Computed values

C dangling bond (backed by three Si) near the interface of nitrided SiO2 on 4H-SiC(11-20), 4H-SiC side, 0.8 Å from interface no. 2
functional: r2SCAN
remark: one site in one model; shallow levels aren't counted
lowest-formation-energy charge state with the Fermi level at the valence band edge of 4H-SiC: 0.00 e
q at E$_F$ = E$_{CBM}$ (4H-SiC): -1 e